Calculations on gaseous GeCl4(NHMe2) (name: tetrachloro(dimethylamine)germanium) with ωB97M-V//ωB97X-D3(BJ) (remark: not checked against measurements) yield a vertical ionization potential of 10.50 eV, an IE_ad (cation made up of loosely associated fragments) of 8.14 eV, a vertical electron affinity (VEA) of 0.59 eV, an EA_ad of 1.94 eV and a VDE (anion) of 3.13 eV.
Calculations on a Si atom (bonded to 3 O at 1.62 to 1.63 Å and 1 C at 1.88 Å; 1.1 Å into the amorphous SiO2 from the interface at the C face (000-1) of 4H-SiC) in a stack of nitrided SiO2 on the polar faces of 4H-SiC with r²SCAN ΔSCF on HSE06 geometries (remark: atoms' shifts narrowly missed their lab check; one small model of the interface; the frozen core made Si's shifts 12% too large in test molecules; includes this model's interface dipole) yield a Si 2p core-level shift with respect to the mean binding energy in the 4H-SiC interior of 2.05 eV.
With transition-state theory on rev-vdW-DF2//r²SCAN+rVV10, we obtain for bis(ethylcyclopentadienyl)ruthenium adsorbed on a full inhibitor layer of (dimethylamino)trimethylsilane (bound by SiMe3(NMe2) + H* → SiC3H9* + C2H7N; 2.8 per nm²), less one molecule per cell, on amorphous SiO2 with 4.1 OH per nm² (1.45 nm² cell) (remark: not checked against measurements; one patch of a glass that a learned potential made; the slab has a lower form; with estimated vibrations) an Arrhenius E_des for intact molecular desorption at 250 °C of 0.57 eV, a log10 of the rate constant for non-dissociative desorption in s⁻¹ at 150 °C of 11.4 and a log10 of the rate constant for non-dissociative desorption in s⁻¹ at 250 °C of 12.8.
Calculations on an In atom (neighbours O at 2.06, 2.09, 2.09, 2.15 and 2.20 Å; nearest metal Zn at 3.01 Å; 4.21 Å from the defect) at interstitial H (charge 0; as H on metal; nearest metals Zn at 1.7 Å, In at 2.2 Å, Zn at 2.3 Å, In at 2.6 Å and Zn at 2.9 Å) in amorphous In-Zn oxide (In:Zn = 1:1) with LAK on r²SCAN geometries (remark: a learned potential made the glass; the structure isn't a minimum in HSE06; this form is never the stable one in HSE06) yield an atomic s spin population ρs in the PAW sphere of -0.002 electrons, a p-projected spin density integrated over the atomic PAW sphere of 0.000 electrons and a d-projected spin population within the atomic PAW sphere of 0.002 electrons.
With RPBE on r²SCAN geometries, we obtain for substitutional aluminum on an ruthenium site in a-Ru₇₂B₂₈ (unweighted average over sites) (remark: not checked against measurements; a learned potential made the glass; sites were chosen for an easy hop of the host's atom) an energy barrier for hopping into an adjacent Ru vacancy of 0.29 eV.
Calculations on the aqueous half-reaction [Pd(OH)2(H2O)4]²⁺ + 2 H⁺ + 2 e⁻ ⇌ [Pd(H2O)4]²⁺ + 2 H2O with LC-ωPBE-D3(BJ)/SMD//B3LYP-D4 with no outer waters (remark: the same calculation in ωB97M-V/SMD missed its lab check; the method's mean absolute error on like measurements is 0.44 V) yield a standard reduction potential vs. SHE of 1.99 V.
Calculations on aniline adsorbed on a-HfO₂ (F coverage: 6.7 nm⁻²) (cell footprint 1.19 nm², gas pressure set to 10 Pa) with transition-state theory on HSE06-D3(BJ)//r²SCAN+rVV10 (remark: not checked against measurements; includes a rearrangement of the surface; one patch of a glass that a learned potential made; the slab has a lower form) yield a log₁₀ of the equilibrium fractional surface coverage of the undissociated molecule at 250 °C, reactions excluded of 0.0.
Calculations on the reaction CH3C(CH3)N* → CH3C(CH2)N* + H* on Al-terminated θ-CuAl2(001) with optB88-vdW//rev-vdW-DF2 (remark: the same calculation in rev-vdW-DF2 missed its lab check) yield a transition-state energy relative to the adsorbed reactant of 0.98 eV.
Calculations on polar orthorhombic (Pca21) Hf0.5Zr0.5O2 with Gd on 6.25% of the cation sites and compensating vacancies on 1.56% of the O sites (clamped to the polar phase's (111) plane at -3% biaxial strain, in its own lowest orientation, one quasi-random Hf15Zr15Gd2O63 cell) with r²SCAN+rVV10 (remark: not checked against measurements) yield an energy relative to the polar o-phase (Pca2_1) film of -1.1 meV per formula unit.
Calculations on an O atom (bonded to 2 In, 1 Ga and 1 Zn; 3.46 Å from the defect) at an O vacancy holding one H (charge +1; as H on metal; the missing O was bonded to 2 In, 1 Ga and 1 Zn; nearest metals Ga at 2.0 Å, In at 2.3 Å, Zn at 2.3 Å, In at 2.4 Å and Zn at 3.3 Å) in amorphous form of InGaZnO₄ with LAK on r²SCAN geometries (remark: such values missed their lab check; a learned potential made the glass) yield a ¹⁷O QCC (C_Q) of 1.67 MHz.
Calculations on an O atom (bonded to 1 In and 2 Zn; 2.90 Å from the defect) at interstitial H (charge -1; as H on metal; nearest metals Zn at 1.8 Å, In at 1.9 Å, Zn at 2.4 Å, In at 3.3 Å and Zn at 3.4 Å) in amorphous In-Ga-Zn-O (In:Ga:Zn = 2:1:2) with r2SCAN (remark: not checked against measurements; a learned potential made the glass; usually not the lowest form at this charge; without the cell's charged background, about 0.2 eV higher per unit of positive charge; with the core hole its sign may differ) yield an initial-state O 1s core-level shift (CLS) from the mean O binding energy in the defect-free film of -0.12 eV and a defect-induced initial-state shift in the O 1s binding energy of the same atom of 0.02 eV.
With RPBE on r²SCAN geometries, we obtain for interstitially incorporated W in amorphous W₄N (largest-void insertion with ionic relaxation, mean of the per-site values) (remark: the same calculation in r2SCAN missed its lab check; a learned potential made the glass; single hops understate the barrier to diffusion) a lowest hopping barrier (single jump) of 1.32 eV and a solution energy at the easiest hop's saddle against bulk W of 2.97 eV.
With r2SCAN, we obtain for a germanium atom occupying an indium lattice site neighboring a carbon atom occupying an oxygen lattice site (GeIn–CO) in bixbyite diindium trioxide (charge +3, C1 symmetry, local vibrational mode: the 4th highest of 4) (remark: its lab check passed, but had no case like this) a Δω_harm (¹²C→¹³C at defect C) of -12.6 cm^-1.
With scalar-relativistic MP2, we obtain for a free pair of neutral gallium and tungsten atoms (lowest electronic state found, relative to the separated-atom limit) (remark: not checked against measurements; lacks spin-orbit coupling, which matters here) an energy relative to the separated atoms at R = 1 Å of 168.3 eV, an energy relative to the separated atoms at R = 1.1 Å of 105.9 eV, an energy relative to the separated atoms at R = 1.2 Å of 67.35 eV, an energy relative to the separated atoms at R = 1.3 Å of 42.98 eV, an energy relative to the separated atoms at R = 1.4 Å of 27.44 eV and an energy relative to the separated atoms at R = 1.5 Å of 17.28 eV.
With LAK + Landauer transport, we obtain for Mo at the symmetric tilt GB in hcp Ru with boundary plane (10-11) and tilt axis [1-210] (replacing Ru, 1.52 solute atoms per nm²) (remark: the same calculation in r2SCAN missed its lab check on pure metals' clean boundaries; may not be converged) a ΔRA relative to the clean boundary of 0.034 fΩ m², an AR of 0.322 fΩ m², a mean electron reflection probability of 34.4 % and an area-normalized Landauer conductance of 1.068 ×10¹⁵ S/m².
With transition-state theory on optB88-vdW//r²SCAN+rVV10 (no better than guessing on published processes), we obtain for the initial uptake of tricarbonyl(2,3-dimethylbutadiene)ruthenium after the inhibitor butanethiol (100 Pa; a full layer wherever it stays) on bare (100)-oriented TiN relative to amorphous Si₃N₄ with surface group densities of 4.3 nm⁻² for NH₂ and 4.3 nm⁻² for NH (at 10 Pa precursor) (remark: r2SCAN+rVV10 missed its lab check on sticking probabilities; first steps on ideal surfaces, not a film's selectivity; one patch of a glass that a learned potential made; the slab has a lower form; this approach missed its lab check on selectivity; uptake on TiN(100) may be too low) a decades of uptake selectivity, TiN(100) over Si₃N₄, at 150 °C of -48.9, a decades of uptake selectivity, TiN(100) over Si₃N₄, at 250 °C of -40.1 and a decades of uptake selectivity, TiN(100) over Si₃N₄, at 350 °C of -34.2.
With r²SCAN+rVV10, we obtain for the reaction Si-CH3 + H2 → Si-H + CH4 of one molecule with one Si-CH3 bond in organosilicate glass (SiCOH) with two methyl groups to three Si (modelled as Si27C18O45H54) (at one 1.84 Å bond picked as typical, with the attacked Si bonded to 3 O and 1 C, and the leaving C to 3 H and 1 Si at angles of 110°, 110° and 111° to the bond) (remark: this method missed its lab check on reaction energies; the glass is a bond-switching model) an energy of reaction (referenced to the free gas and pristine glass, with the byproduct desorbed to the gas phase, negative when favorable) of 0.01 eV.
Calculations on the gas-phase dissociative electron attachment e⁻ + InH3(NCMe) → InH2(NCMe) + H⁻ (NCMe: acetonitrile) with ωB97M-V//ωB97X-D3(BJ) (remark: not checked against measurements) yield a thermochemical threshold Eth(0 K) of 2.41 eV.
Calculations on breaking of the Ge–O bond in the GeO₂ model compound Ge(OH)₃-OGe(OH)₃ by ethanoic acid under aqueous conditions (extra explicit waters: 3, etchant: 1 M, mechanism: associative) with ωB97M-V/C-PCM//B3LYP-D4 (remark: this method missed its lab check) yield a ΔG of the product complex vs. separated reactants (25 °C) of 32.2 kJ mol⁻¹.
With r2SCAN, we obtain for a regular O atom near the interface of amorphous Al2O3 on amorphous In3GaZn2O8 (5.2 Å into the amorphous Al2O3 from interface 2, total charge +1, reaction: O-H → H on another O, sought towards the channel's middle) (remark: one path at one site in one model; only H's modes are counted; not checked against measurements) a ΔE_ZPE‡ (forward, H) of -0.138 eV, a zero-point energy of the transition state minus that of the reactant state, with deuterium of -0.097 eV, a zero-point energy correction to the reverse barrier for hydrogen of -0.135 eV, a zero-point energy correction to the reverse barrier for deuterium of -0.095 eV, a ZPE correction to the reaction energy (H) of -0.003 eV and a ZPE(final state) − ZPE(initial state), D isotope of -0.002 eV.
Calculations on an O atom (bonded to 2 In and 1 Ga; 3.05 Å from the defect) at an O vacancy holding one H (charge -1; as H on metal; the missing O was bonded to 3 In and 1 Zn; nearest metals Zn at 1.9 Å, In at 2.2 Å, In at 2.2 Å, In at 2.8 Å and Zn at 3.5 Å) in amorphous In-Ga-Zn oxide (In:Ga:Zn = 2:1:1) with r2SCAN (remark: not checked against measurements; a learned potential made the glass; it may ionize in a larger cell; metals trap two of the electrons, and in HSE06 such forms are almost never as stable as charge +1; without the cell's charged background, about 0.2 eV higher per unit of positive charge; with the core hole its sign may differ) yield an initial-state O 1s core-level shift (CLS) from the mean O binding energy in the defect-free film of -0.15 eV and a defect-induced initial-state shift in the O 1s binding energy of the same atom of 0.03 eV.
With PBEsol ΔSCF on r²SCAN+rVV10 geometries, we obtain for a Ga atom (in C2H6Ga; bonded to 2 C, and to 2 O of the surface) of reacted GaMe3 (split into C2H6Ga (on O) and CH3 (on Mo)) on O(2×1)/Mo(110) with threefold-hollow adsorption at θ_O = 0.5 (surface coverage 0.89 nm⁻²) (remark: its lab check passed, but had no case like this; its calibration, in a metal, may not carry over; other products may be lower) a Ga 2p3/2 core-level binding energy relative to EF (calibrated against one experimental peak) of 1117.30 eV.
With HSE06-D3(BJ)//r²SCAN+rVV10, we obtain for the reaction AsH3(g) → AsH2* + H* (dissociative adsorption) at the two atoms of one dimer (bare Si and bare Si) on Si(001)-2×1, clean, simulated with four surface dimers per cell (in-plane supercell area 1.18 nm²) (remark: not checked against measurements) a precursor-state adsorption energy before reaction (negative = bound) of -1.19 eV and a reaction energy with the separated reactants as the zero of energy, to the product of -2.61 eV.
With r2SCAN, we obtain for a rhodium atom occupying an aluminum lattice site (RhAl) in corundum (aluminum(III) oxide) a distance between Rh and its nearest neighbor O in the 0 charge state of 2.01 angstrom, an off-centre displacement of the Rh atom at charge 0 of 0.07 angstrom, a distance between Rh and its nearest neighbor O in the -1 charge state of 2.04 angstrom, an off-centre displacement of the Rh atom at charge -1 of 0.02 angstrom, a distance between Rh and its nearest neighbor O in the -2 charge state of 2.13 angstrom and an off-centre displacement of the Rh atom at charge -2 of 0.09 angstrom.
Calculations on an antimony atom occupying a cadmium lattice site (SbCd) in wurtzite cadmium monosulfide with DD-RSH-CAM yield a distance between Sb and its nearest neighbor S in the +3 charge state of 2.34 angstrom, an off-centre displacement of the Sb atom at charge +3 of 0.03 angstrom, a distance between Sb and its nearest neighbor S in the +2 charge state of 2.50 angstrom, an off-centre displacement of the Sb atom at charge +2 of 0.04 angstrom, a distance between Sb and its nearest neighbor S in the +1 charge state of 2.60 angstrom and an off-centre displacement of the Sb atom at charge +1 of 0.07 angstrom.
With r²SCAN-D4//ωB97X-D3(BJ), we obtain for the gas-phase dissociative electron attachment e⁻ + RuCp(dmpd) → Ru(dmpd) + Cp⁻ (dmpd: 2,4-dimethylpentadienyl) (remark: not checked against measurements) a thermochemical threshold Eth(0 K) of 3.52 eV.
With optB88-vdW//rev-vdW-DF2, we obtain for breakdown of RhCl(CO)₂ already adsorbed on rhodium (211) into RhCl(CO)* and CO* (remark: the same calculation in rev-vdW-DF2 missed its lab check; it probably has a faster way to split) a transition-state energy relative to the adsorbed reactant of 0.01 eV and an ETS relative to the gas-phase reactant of -4.27 eV.
Calculations on SiH₃ adlayer on the Si-terminated MoSi₂(112) surface (tetragonal phase) (slab cell with a surface area of 1.24 nm²) with optB88-vdW//rev-vdW-DF2 (remark: not checked against measurements) yield an average formation energy per adsorbate at a coverage of 0.8 nm⁻², relative to gas-phase SiH₄ and H₂ of -0.80 eV, an average formation energy per adsorbate at a coverage of 2.4 nm⁻², relative to gas-phase SiH₄ and H₂ of -0.77 eV, an average formation energy per adsorbate at a coverage of 3.2 nm⁻², relative to gas-phase SiH₄ and H₂ of -0.75 eV, an average formation energy per adsorbate at a coverage of 4.8 nm⁻², relative to gas-phase SiH₄ and H₂ of -0.69 eV, an average formation energy per adsorbate at a coverage of 5.6 nm⁻², relative to gas-phase SiH₄ and H₂ of -0.58 eV and an average formation energy per adsorbate at a coverage of 6.5 nm⁻², relative to gas-phase SiH₄ and H₂ of -0.49 eV.
Calculations on H interstitial in 10:1:1 (In:Ga:Zn) amorphous In-Ga-Zn oxide (charge state -1, H forms a hydroxyl on an O with two In neighbours (2.30, 2.31 Å), nearest other O 2.35 Å from H) with r2SCAN (remark: a learned potential made the glass; this method's wavenumbers just missed their lab check) yield a harmonic ν(O-H) of 3600 cm^-1, a R_O-H of 0.975 angstrom and a Bader charge of H of 0.57 e.
Calculations on gaseous Pt(O2CH)2 (name: bis(formato)platinum) with B2GP-PLYP-D3(BJ)//ωB97X-D3(BJ) (remark: not checked against measurements) yield a vertical ionization potential of 9.58 eV, an adiabatic ionization energy of 9.42 eV, a vertical electron affinity (VEA) of 0.38 eV, an adiabatic electron affinity (AEA) for forming the rearranged anion of 1.95 eV and an anion VDE (rearranged anion structure) of 3.93 eV.
With PBE0-D3(BJ)//ωB97X-D3(BJ), we obtain for gaseous Rh(SiH3) (name: (silyl)rhodium) (remark: the singlet is spin-contaminated, so the true gap may differ much) a singlet–triplet splitting ΔEST (singlet minus triplet, no ZPE) of 0.25 eV.
Calculations on the gas-phase dissociative ionization e⁻ + AlH(OiPr) → AlH + OiPr⁺ (rearranged) + 2 e⁻ with CCSD(T)//ωB97X-D3(BJ) (remark: not checked against measurements) yield a thermochemical threshold Eth(0 K) of 9.19 eV.